[HSE06 hybrid DFT] sinoite (disilicon dinitride oxide), hydrogen–carbon defect pair (Hᵢ–C_{N}), charge -1, spin 1/2, about C1 symmetry, nucleus: Si with 1 O at 1.64 Å, 2 N at 1.73 to 1.74 Å and 1 C at 1.77 Å, 2.21 Å from the atom with the most spin (remark: this charge is never the stable one; the isotropic part lacks core polarization): A_iso(²⁹Si) = -8.76 MHz, anisotropic ²⁹Si hyperfine constant b (A∥ = a + 2b) = -2.24 MHz
[r2SCAN meta-GGA] amorphous InGaZnO4 (cooled at 270 K/ps), O atom (bonded to 2 In and 1 Ga; 2.97 Å from the defect) at interstitial H (charge -1; as a hydroxyl; nearest metals Ga at 2.3 Å, Ga at 2.6 Å, In at 2.9 Å, Ga at 2.9 Å and Zn at 3.0 Å) (remark: not checked against measurements; a learned potential made the glass; metals trap two of the electrons, and in HSE06 such forms are almost never as stable as charge +1; includes a lasting rearrangement of the glass; without the cell's charged background, about 0.2 eV higher per unit of positive charge; with the core hole its sign may differ): O 1s binding energy shift without final-state effects, relative to the O average in the defect-free film = -0.66 eV, initial-state oxygen 1s core-electron binding energy minus that of the same atom without the defect = -0.30 eV
[r²SCAN molecular dynamics] pristine Si(100) in the p(2×2) buckled-dimer reconstruction after an uptake of 1.7 F atoms nm⁻², recoil ejection of SiF from the surface, recoil: 8.285 eV to whole SiF, direction: outward normal, Si-Si bonds to surface: 3, depth of group's Si below highest atom: 1.51 Å, cell: 1.18 nm², temperature: 0 K, one trajectory: rise in potential energy 99.76 fs into the simulation = 6.26 eV, rise in potential energy 122.62 fs into the simulation = 6.43 eV
[HSE06 hybrid DFT] LiNi2Sn (space group Fm-3m), r2SCAN structure (remark: the lattice has imaginary phonons at 295 K in one or more functionals): ρ₀λ product (constant mean free path approximation) = 7.35 ×10⁻¹⁶ Ω m²
[r2SCAN meta-GGA] ruthenium (101̄0) surface (hcp) with one fluorine adatom in each surface cell, cleaved so that the top layer lies 0.78 Å above the next layer, surface cell of 92 Å² (remark: not checked against measurements): k∥-conserving fraction of electron reflection = 0.80, share of reflected electrons that change band = 0.53
[ωB97M-V//ωB97X-D3(BJ)] the gas-phase dissociative electron attachment e⁻ + [GaI3]2 → GaI3⁻ + GaI3 (remark: not checked against measurements): thermodynamic threshold (T = 0 K) = -1.38 eV
[r²SCAN+rVV10] oxygen vacancy near the a-Al₂O₃/a-InGaZn₄O₇ interface, 1.4 Å into the amorphous InGaZn4O7 from interface 2, total charge 0, reaction: the O vacancy + H2 → 2 H on its cations (remark: one path at one site in one model; the reactants have a lower arrangement; not checked against measurements): activation energy of the forward reaction = 0.56 eV, total-energy change from initial to final state = -0.64 eV
[r2SCAN meta-GGA] In-Ga-Zn oxide (amorphous, 3:1:2 metal atomic ratio), O atom (bonded to 3 In and 1 Zn; 2.65 Å from the defect) at an O vacancy (charge 0; the missing O was bonded to 2 In and 2 Zn; nearest metals Zn at 1.7 Å, In at 2.0 Å, Zn at 2.3 Å, In at 2.5 Å and In at 3.2 Å) (remark: not checked against measurements; a learned potential made the glass; it may ionize in a larger cell; with the core hole its sign may differ): O 1s binding energy shift without final-state effects, relative to the O average in the defect-free film = 0.26 eV, initial-state oxygen 1s core-electron binding energy minus that of the same atom without the defect = 0.19 eV